Computed values

Within DFT (r2SCAN), ordered Cs0.5Rb0.5F (No. 227) is found to have a bulk modulus of 28 GPa.